First-principles data

According to HSE06 with spin-orbit coupling where it matters, over all directions, TeO3 (P321) (carriers: electrons) has an electron effective mass of 0.46 m0.

At the r2SCAN, without spin-orbit coupling, over all directions level, ordered In0.8Ga0.2N (P2_1) shows an electron effective mass of 0.05 m0.

At the HSE06 with spin-orbit coupling where it matters level, BiGaGe10O24 (Cmm2) (carriers: electrons) shows an electron effective mass of 0.46 m0.

According to HSE06 with spin-orbit coupling where it matters, over all directions, Mg2ZnSeS2 (Cmc2_1) has an electron effective mass of 0.23 m0.

According to HSE06 with spin-orbit coupling where it matters, over all directions, Mg3Al2SnTe8 (P-4) (carriers: electrons) has an electron effective mass of 0.28 m0.

At the HSE06 with spin-orbit coupling where it matters, over all directions level, Mg2Zn2InNS4 (Pca2_1) (carriers: electrons) shows an electron effective mass of 0.30 m0.

At the HSE06 with spin-orbit coupling where it matters, over all directions level, PbHg3CdZn4Sn3O16 (P1) shows an electron effective mass of 0.21 m0.

At the HSE06 with spin-orbit coupling where it matters, over all directions level, AlTe2Br4 (I4/mmm) (carriers: electrons) shows an electron effective mass of 0.94 m0.

At the HSE06 with spin-orbit coupling where it matters, over all directions level, ordered In0.75Ga0.25N (I-42m) shows an electron effective mass of 0.10 m0.